DFT results

We ran r2SCAN+rVV10 on rescaled PBEsol geometries on the A step (close-packed, with a square microfacet) on the (111) surface of Rh (Fm-3m) (unreconstructed, one layer high, from the vicinal (223) surface with terraces 10.8 Å wide) (remark: run without spin, though a magnetic state lies lower; such dipoles came out smaller than the few measured ones) and found that its step dipole moment per period (positive if it lowers the work function) is 0.156 D.

We ran RPBE on rescaled PBEsol geometries on the surface step with line direction [1-10] on the (110) plane of MoSi2 (C11b structure, unreconstructed, one layer high, from the vicinal (2 2 -1) surface with terraces 15.6 Å wide, second lowest-energy edge termination in PBEsol at midway chemical potentials, whose least coordinated atom is Si with 5 neighbours, stoichiometric) (remark: such dipoles came out smaller than the few measured ones) and found that its step dipole moment per period (positive if it lowers the work function) is -0.259 D.

We ran LDA on rescaled PBEsol geometries on the step along [010] on the (100) surface of Ir (Fm-3m) (unreconstructed, one layer high, from the vicinal (501) surface with terraces 9.6 Å wide) (remark: such dipoles came out smaller than the few measured ones) and found that its step dipole moment per period (positive if it lowers the work function) is 0.258 D.

When the densely packed, square-faceted A step on the (111) facet of CoSi2 (fluorite phase, stoichiometric monolayer step from vicinal (223), unreconstructed 15.2 Å terraces topped by an intact Si-Co-Si triple layer, edge termination ranked second in stability by PBEsol at the middle of the chemical potential range, its most undercoordinated atom Si with 5 neighbors) is calculated with DFT (PBEsol) (remark: such dipoles came out smaller than the few measured ones), the step dipole moment per period (positive if it lowers the work function) is 0.277 D.

We ran DFT (PBEsol) on the close-packed steps (A and B in turn) on the (0001) surface of Ru (P63/mmc) (unreconstructed, one layer high, from the vicinal (0 1 -1 12) surface with terraces 14.0 Å wide, mean of two alternating steps) (remark: such dipoles came out smaller than the few measured ones) and found that its step dipole moment per period (positive if it lowers the work function) is 0.197 D.

We ran RPBE on rescaled PBEsol geometries on the surface step with line direction [001] on the (110) plane of Ta (Im-3m) (unreconstructed, monatomic step, from vicinal (320), terrace width 11.6 Å) (remark: such dipoles came out smaller than the few measured ones) and found that its step dipole moment per period (positive if it lowers the work function) is 0.465 D.

When the surface step with line direction [1-10] on the (110) plane of NiAl (Pm-3m) (single-height unreconstructed steps separated by 14.3 Å terraces on (5 5 -1), edge termination ranked second in stability by PBEsol at the centre of the chemical potential window, lowest coordination number 7 on Ni, 0.5 Al atoms missing per period with respect to bulk and terraces) is calculated with LDA on rescaled PBEsol geometries (remark: such dipoles came out smaller than the few measured ones), the step dipole moment per period (positive if it lowers the work function) is 0.105 D.

We ran DFT (PBEsol) on the surface step with line direction [010] on the (100) plane of Mo (Im-3m) (unreconstructed, monatomic step, from vicinal (901), terrace width 14.1 Å) (remark: rough, as it depends on the slab's thickness; such dipoles came out smaller than the few measured ones) and found that its step dipole moment per period (positive if it lowers the work function) is 0.021 D.

When the ledge along [011] on the (100) surface terminated by the Al layer of RuAl (Pm-3m) (unreconstructed, one layer high, from the vicinal (2 -1 1) surface with terraces 4.2 Å wide, second lowest-energy edge termination in PBEsol at midway chemical potentials, whose least coordinated atom is Al with 4 neighbours, with 1 more Al atom per period than the crystal and its terraces would have) is calculated with DFT (PBEsol) (remark: such dipoles came out smaller than the few measured ones), the step dipole moment per period (positive if it lowers the work function) is -0.500 D.

We ran r2SCAN+rVV10 on rescaled PBEsol geometries on the surface step with line direction [1-11] on the (110) plane of WSi2 (C11b structure, unreconstructed, one layer high, from the vicinal (2 1 -1) surface with terraces 5.9 Å wide, lowest-energy edge termination in PBEsol at midway chemical potentials, whose least coordinated atom is Si with 5 neighbours, stoichiometric) (remark: such dipoles came out smaller than the few measured ones) and found that its step dipole moment per period (positive if it lowers the work function) is -0.269 D.

We ran RPBE on rescaled PBEsol geometries on the densely packed, square-faceted A step on the (111) facet of Al3Sc (L12 structure, unreconstructed, one layer high, from the vicinal (112) surface with terraces 6.7 Å wide, second lowest-energy edge termination in PBEsol at midway chemical potentials, whose least coordinated atom is Al with 7 neighbours, with 0.33 fewer Sc atoms per period than the crystal and its terraces would have) (remark: such dipoles came out smaller than the few measured ones) and found that its step dipole moment per period (positive if it lowers the work function) is 0.210 D.

When the B step (close-packed, with a triangular microfacet) on the N-ended (111) surface of TiN (Fm-3m) (unreconstructed, one layer high, from the vicinal (331) surface with terraces 6.0 Å wide, lowest-energy edge termination in PBEsol at midway chemical potentials, whose least coordinated atom is N with 3 neighbours, with 0.67 fewer N atoms per period than the crystal and its terraces would have) is calculated with DFT (PBEsol) (remark: such dipoles came out smaller than the few measured ones), the step dipole moment per period (positive if it lowers the work function) is 1.435 D.

When the surface step with line direction [001] on the (110) plane of Cu (Fm-3m) (unreconstructed, monatomic step, from vicinal (650), terrace width 13.9 Å) is calculated with RPBE on rescaled PBEsol geometries (remark: rough, as it depends on the slab's thickness; such dipoles came out smaller than the few measured ones), the step dipole moment per period (positive if it lowers the work function) is 0.006 D.

We ran r2SCAN+rVV10 on rescaled PBEsol geometries on the B step edge (close-packed, triangular microfacet) on the (111) face of Al (Fm-3m) (unreconstructed, monatomic step, from vicinal (775), terrace width 15.6 Å) (remark: rough, as it depends on the slab's thickness; such dipoles came out smaller than the few measured ones) and found that its step dipole moment per period (positive if it lowers the work function) is -0.003 D.

We ran DFT (PBEsol) on the surface step with line direction [1-10] on the (110) plane of W (Im-3m) (unreconstructed, monatomic step, from vicinal (7 7 -2), terrace width 11.1 Å) (remark: such dipoles came out smaller than the few measured ones) and found that its step dipole moment per period (positive if it lowers the work function) is 0.379 D.

When the densely packed, square-faceted A step on the (111) facet of NiSi2 (fluorite structure, unreconstructed, Si-Ni-Si trilayer-terminated terraces, single-layer step, vicinal (335) surface, terrace width 12.1 Å, most stable edge termination in PBEsol at mid-range chemical potentials, lowest-coordinated atom 5-fold Si, stoichiometric) is calculated with r2SCAN+rVV10 on rescaled PBEsol geometries (remark: such dipoles came out smaller than the few measured ones), the step dipole moment per period (positive if it lowers the work function) is -0.331 D.